amorphous indium gallium zinc oxide with an atomic ratio of In:Ga:Zn = 3:2:1, O atom (of a hydroxyl; neighbours Ga at 1.87 Å (which has 4 O), In at 2.07 Å (6 O); H at 1.019 Å; 1.02 Å from the defect) at interstitial H (charge +1; as a hydroxyl; nearest metals Ga at 2.4 Å, In at 2.6 Å, In at 2.9 Å, In at 2.9 Å and In at 3.1 Å) by HSE06 ΔSCF on r²SCAN geometries (remark: a learned potential made the glass; includes a lasting rearrangement of the glass; without the cell's charged background, about 0.2 eV higher per unit of positive charge) -> ΔBE(O 1s) relative to the O mean in the defect-free film 1.51 eV
diamond cubic Si (Fd-3m), interstitial B, charge -1, C1 but nearly Cs symmetry, local vibrational mode: the 3rd highest of 3 by r2SCAN (remark: less sure, as it changed much in a smaller cell) -> fraction of the mode's kinetic energy on a Si atom 2.06 Å from the defect's B atom 0.04
SmAlO3 in its perovskite form, stress-free, space group Pnma, pseudocubic axes a ≤ b ≤ c, single domain at 0 K and fixed strain by PBEsol -> static relative permittivity along the a axis 18.1, static dielectric constant along b 19.6, static dielectric tensor component εcc 19.6
gas-phase reaction Ni(CH2CHCH2)Cp → Ni + cyclo[CH(CH2CHCH2)CHCHCHCH] by ωB97M(2)//PBE0-D3(BJ) (remark: the same calculation in ωB97M-V missed its lab check on main-group barriers; the saddle lies below the separated products; the products need a change of spin) -> ΔH‡(298 K), single step 151.2 kJ/mol
reaction RuO4* → RuO3* + O* on Al-terminated RuAl(100) precovered with 6.5 CH3 per nm², 1.07 nm² cell by harmonic transition-state theory on RPBE//rev-vdW-DF2 (remark: the barrier may be too high, as the path starts above the reactants' lowest state; the saddle has no imaginary mode on a rigid slab; the layer rearranges into a higher form than its reference, and a lower one may exist; may be too fast, as any rise to the separated fragments isn't counted) -> log₁₀ of the reaction probability per gas-surface collision at 300 °C, without blocking by the layer 0.0
gas-phase dissociative electron attachment e⁻ + (CF3)2C=CH2 → CF3CCH2⁻ + CF3, parent molecule: hexafluoroisobutene by PBE0-D3(BJ)//ωB97X-D3(BJ) (remark: not checked against measurements) -> 0 K thermochemical limit for the reaction 2.59 eV
otherwise H-covered Si(001)-2×1, reaction Ge2H5* → GeH* + GeH4(g) (elimination from an adsorbed fragment; the group's GeH3 leaves with one of its own H atoms) at the two atoms of one dimer (Ge-Ge2H5 and Ge-H), 2.36 nm² cell by RPBE//r²SCAN+rVV10 (remark: not checked against measurements) -> E_rxn to fully separated products 1.26 eV, ΔE_rxn (adsorbed products, before desorption) 1.45 eV, energy required to desorb the gaseous product -0.19 eV
cyclo[C(CH2CH3)CH2CH2CH2CH] ring on Ni-terminated Ni2Si(100), δ phase, axes ordered b < a < c by detailed balance with unit sticking on optB88-vdW//rev-vdW-DF2 (remark: the same calculation in rev-vdW-DF2 missed its lab check on binding energies) -> log₁₀ of the desorption rate coefficient in s⁻¹ at 200 °C 1.2, log₁₀ of the desorption rate coefficient in s⁻¹ at 300 °C 4.2, log₁₀ of the desorption rate coefficient in s⁻¹ at 400 °C 6.2
gas-phase dissociative ionization e⁻ + GaCl(NMe2)2 → GaCl(NMe2)⁺ + NMe2 + 2 e⁻ by B2GP-PLYP-D3(BJ)//ωB97X-D3(BJ) (remark: not checked against measurements) -> 0 K thermochemical limit for the reaction 10.33 eV
wurtzite ZnO (P63mc), Mg on Zn's site next to a vacancy of Zn, charge +1, spin 3/2, about Cs symmetry, nucleus: Mg with 4 O at 1.92 to 1.98 Å, part of the defect, 4.74 Å from the atom with the most spin by PBEsol on HSE06 geometries (remark: the isotropic part lacks core polarization) -> ²⁵Mg isotropic hyperfine coupling constant 0.42 MHz, axial component b of the ²⁵Mg hyperfine tensor (A∥ = A_iso + 2b) -0.04 MHz
gaseous Zr(OMe)⁺, triplet, cation of: methoxozirconium by B2GP-PLYP-D3(BJ)//ωB97X-D3(BJ) (remark: the singlet is spin-contaminated, so the true gap is probably about twice this) -> ΔE(triplet → singlet) excluding zero-point energy 0.22 eV
NbI5 (P-1) by r²SCAN+rVV10//rev-vdW-DF2 (remark: has imaginary modes; on a k-mesh that can miss the band edges) -> computed band-gap energy 0.89 eV; vs measured: NbI5 (phase not stated): band gap 1.0 eV
Cr-doped, O-deficient tetragonal Hf0.5Zr0.5O2 (P42/nmc) with Cr on 6.25% of cation sites and compensating vacancies on 1.56% of O sites, stress-free, one quasi-random Hf15Zr15Cr2O63 cell by r²SCAN+rVV10 (remark: not checked against measurements; the tetragonal cell is distorted, and is tetragonal only on average) -> tr(ε∞)/3 4.91
initially clean Ge(100)-p(2×2) with buckled dimers after adsorption of 6.3 Cl atoms per nm², reaction HCl(g) → Cl(surface) + 1/2 H2(g), 1.28 nm² cell by r²SCAN+rVV10 (remark: this method missed its lab check on metals) -> cumulative average reaction energy up to this coverage, starting from zero -1.28 eV
elementary step cyclo[CH2CH2CH2CH2CH2CH2CH2CH]* → cyclo[CH2CH2CH2CH2CH2CH2CHCH]* + H* on the Ir(111) surface by rev-vdW-DF2 -> d(C–H) at the transition state for the bond being cleaved 1.48 angstrom, magnitude of the imaginary frequency at the transition state in the rigid-slab approximation 652 cm-1, q_ads(TS), net Bader charge 0.06 e, zero-point energy correction to the forward activation energy -0.07 eV
gaseous AsHBr⁺, singlet, cation of: bromohydridoarsenic by ωB97X-D3(BJ) -> zero-point energy correction 0.214 eV
bare Rh(111), Zr atom (bonded to 3 N and 5 C) of intact adsorbed ZrCp(NMe2)3, coverage 1.01 per nm² by PBEsol ΔSCF on r²SCAN+rVV10 geometries (remark: not checked against measurements; less sure for a transition metal in a compound) -> core-level Zr 3d5/2 binding-energy shift (relative to Zr bonded to 3 N and 5 C in gaseous ZrCp(NMe2)3, after adding the adsorbate-free surface's work function) 0.43 eV
InGaZnO4 (amorphous), In atom (neighbours O at 2.05, 2.10, 2.11, 2.25, 2.33 and 2.64 Å; nearest metal Zn at 3.12 Å; 3.57 Å from the defect) at interstitial H (charge 0; as H on metal; nearest metals Zn at 1.7 Å, Zn at 2.7 Å, Zn at 2.8 Å, Ga at 2.9 Å and Zn at 3.0 Å) by LAK on r²SCAN geometries (remark: a learned potential made the glass; the isotropic part lacks core polarization; this form is never the stable one in HSE06) -> isotropic ¹¹⁵In HFCC -27.6 MHz, smallest-magnitude eigenvalue of the In-115 hyperfine matrix -27.4 MHz, ¹¹⁵In A-tensor principal value (middle by absolute value) -27.5 MHz, principal ¹¹⁵In hyperfine coupling constant of greatest magnitude -28.0 MHz
a-In-Zn-O (cation ratio In:Zn = 1:1), O atom (bonded to 2 In and 1 Zn; to 2 In and 2 Zn without the defect; 3.39 Å from the defect) at an O vacancy holding one H (charge -1; as H on metal; the missing O was bonded to 2 In and 1 Zn; nearest metals In at 1.9 Å, Zn at 2.1 Å, In at 2.2 Å, In at 3.2 Å and Zn at 3.6 Å) by LAK on r²SCAN geometries (remark: such values missed their lab check; a learned potential made the glass; the structure isn't a minimum in HSE06; it may ionize in a larger cell; metals trap two of the electrons, and in HSE06 such forms are almost never as stable as charge +1) -> ¹⁷O C_Q -1.79 MHz
amorphous In-Ga oxide (In:Ga = 3:1), O atom (bonded to 3 In and 1 Ga at 1.86 to 2.30 Å), defect-free, quenched sample 2 by r²SCAN with semicore states (remark: such values missed their lab check; a learned potential made the glass) -> ¹⁷O C_Q -1.93 MHz
amorphous Al2O3 with 7.2×10¹⁴ OH/cm², reaction O-[C3H9Si]* + MoO2Cl2 → O-MoOCl2(O[C3H9Si])* at a full inhibitor layer of (dimethylamino)trimethylsilane (bound by SiMe3(NMe2) + H* → SiC3H9* + C2H7N; 2.7 per nm²), 1.11 nm² cell, gas at 10 Pa by transition-state theory on r²SCAN+rVV10 (remark: not checked against measurements; one patch of a glass that a learned potential made; the slab has a lower form; with estimated vibrations) -> log10 of the prefactor of the reaction from the adsorbed state in s⁻¹ at 400 °C 11.5, log10 of the forward rate constant from the adsorbed state (s⁻¹) at 400 °C 3.3
gaseous Ir(MeCp)2, name: bis(methylcyclopentadienyl)iridium by ωB97M-V//ωB97X-D3(BJ) -> energy change on structural relaxation of the cation after vertical ionization -0.72 eV
clean Co(0001), ethanol adsorbed, 0.84 nm² cell, gas at 10 Pa by transition-state theory on r²SCAN+rVV10 -> log10 of the equilibrium fractional coverage by the intact molecule at 250 °C, ignoring reactions -5.0
the reaction SiI2OCH(CH2N(CH3)2)(CH3)* → SiIOCH(CH2N(CH3)2)(CH3)* + I* on Ni/Si-terminated NiSi(111) by r²SCAN+rVV10//rev-vdW-DF2 (remark: the same calculation in rev-vdW-DF2 missed its lab check) -> activation energy from the adsorbed reactant 0.11 eV
amorphous-phase AlF3, reaction Al* + 3 F* + 3 H2(g) → Al vacancy + AlH3(g) + 3 HF(g) at a top Al atom (originally bonded to 5 F), 1.39 nm² cell by r²SCAN+rVV10 (remark: this method missed its lab check on which materials etch; one site of one small amorphous model) -> overall reaction energy per removed atom 9.74 eV
rutile SnO2, Ru at an interstitial site by r2SCAN -> Q_Bader(Ru), q = +4 1.75 e, Q_Bader(Ru), q = +3 1.39 e, Q_Bader(Ru), q = +2 0.99 e
a-In-Zn-O (cation ratio In:Zn = 1:3), In atom (bonded to 6 O at 2.15 to 2.26 Å), defect-free, quenched sample 3 by HSE06 on r²SCAN geometries (remark: such values missed their lab check, which had only other elements; a learned potential made the glass) -> ¹¹⁵In nuclear quadrupole coupling constant (C_Q) 127 MHz
β-Ga2O3(-201) capped with amorphous SiO2, O atom (bonded to 3 Ga at 1.85 to 1.95 Å; 6.0 Å into the β-Ga2O3 from the interface) in a stack by PBEsol ΔSCF on HSE06 geometries (remark: atoms' shifts narrowly missed their lab check; one small model of the interface) -> O 1s BE shift vs. the mean BE inside β-Ga2O3 -0.24 eV, initial-state part of the O 1s shift (relative to the mean line inside the β-Ga2O3) -0.22 eV, final-state (screening) part of the O 1s shift (relative to the mean line inside the β-Ga2O3) -0.02 eV
O vacancy near the interfaces of HfO2 over SiO2 on Si(110), 3.5 Å into the amorphous HfO2 from interface 2, the first interface of SiO2 with HfO2, at a site bonded to 3 Hf, Fermi level at the VBM of Si, against O2 molecules by HISS (remark: one site in one model; the defect moves or rebonds away from this site; a lower structure may be missing; not checked against measurements) -> formation energy (q = +2) 3.06 eV
TiN(111) covered by a complete O layer continuing the N sublattice, with H on one third of the O atoms, reaction O-H* + MoO2Cl2 → O-MoO2Cl* + HCl at a full inhibitor layer of trimethoxy(propyl)silane (bound by Si(nPr)(OMe)3 + H* → SiC5H13O2* + CH4O; 1.8 per nm²), 1.62 nm² cell, gas at 10 Pa by transition-state theory on optB88-vdW//r²SCAN+rVV10 (remark: not checked against measurements; from a constrained structure, not a true saddle; other bonds change too; the adsorbed precursor is ionized, so this holds only at about one per cell; the products lie above the transition state; with estimated vibrations) -> Arrhenius activation energy Ea with the adsorbed state as initial state, T = 400 °C 0.54 eV, log10 of the forward rate constant from the adsorbed state (s⁻¹) at 400 °C 7.9
intermediate state of parallel-stacked bilayer InSe midway between the AbbA BccB and AbbA CaaC configurations, at -4% biaxial strain, sites lettered from the bottom, anions in capitals by LDA (remark: not checked against measurements) -> total energy relative to the AbbA BccB-stacked bilayer 15.45 meV per unit cell, vertical distance between the nearest atomic planes of adjacent layers 3.086 angstrom
surface reaction CF3C(O)O_ads → CF2C(O)O_ads + F_ads on single-crystal Cu(111) by harmonic transition-state theory on optB88-vdW//rev-vdW-DF2 (remark: the same calculation in rev-vdW-DF2 missed its lab check on barriers) -> log10 of the forward rate constant in s⁻¹ at 200 °C 0.1, log10 of the forward rate constant in s⁻¹ at 300 °C 2.4, log10 of the forward rate constant in s⁻¹ at 400 °C 4.1, lg(k_rev/s⁻¹) at 300 °C, site-normalised, unit coverages 8.3